We ran r²SCAN on monoclinic Ti<sub>3</sub>Ta<sub>2</sub>C<sub>4</sub> in #12 (rich: C) and found that its surface energy of the easiest face's energetically favored termination at the upper limit of the C chemical potential is 2.29 J/m² and its work function of the most stable termination of the lowest-energy surface in the C-rich limit is 3.28 eV. We ran HSE06 on triclinic Ag<sub>16</sub>In<sub>15</sub>TaTe<sub>24</sub>Se<sub>8</sub> in #1 and found that its calculated bandgap energy is 0.29 eV. We ran HSE06 on orthorhombic Sr<sub>3</sub>AlAs<sub>3</sub> in #64 and found that its calculated bandgap energy is 1.60 eV. When monoclinic CeMoO<sub>4</sub> in #15 is calculated with r²SCAN+U, the modulus of elasticity in shear is 70 GPa and the tensile modulus is 184 GPa. When monoclinic CdAu<sub>2</sub>GeTe<sub>2</sub>Se<sub>2</sub> in #5 is calculated with r²SCAN+rVV10, the net magnetic moment μ is 0.00 μB per atom. We ran the study of doping limits (r²SCAN, against HSE06's band edges) on rhombohedral CdAl<sub>4</sub>As<sub>4</sub>Se in #160 and found that its n-type Fermi-level pinning position below the conduction band edge is 0.374 eV and its E<sub>F</sub> − E<sub>V</sub> at the p-type doping limit is 0.50 eV. We ran r²SCAN+rVV10 on monoclinic TbAlSi<sub>2</sub>O<sub>7</sub> in #14 and found that its modulus of elasticity in shear is 88 GPa and its tensile modulus is 226 GPa. We ran r²SCAN+rVV10 on Hg24Zn7NbSe32 in I-42m (remark: the magnetic order is undecided) and found that its net magnetic moment μ is 0.03 μB per atom. We ran PBEsol on pyrochlore Sm<sub>2</sub>Ti<sub>2</sub>O<sub>7</sub> and found that its enthalpy of formation is -3.37 eV/atom. When cubic K<sub>3</sub>SbS<sub>3</sub> in #198 is calculated with r²SCAN+rVV10, the mean atomic volume is 29.5 Å^3/atom. When Ti6PdGaN2 in Amm2 is calculated with r²SCAN, the crystal density is 5.99 g/cm3, the decomposition energy (negative if stable) is 19 meV/atom, the cohesive energy of the solid is 5.59 eV/atom and the DOS(E<sub>F</sub>) is 0.53 per eV per atom. When the (11-21) surface plane of trigonal Pt<sub>3</sub>Be<sub>2</sub> in #164 is calculated with r²SCAN, the surface formation energy is 2.25 J/m².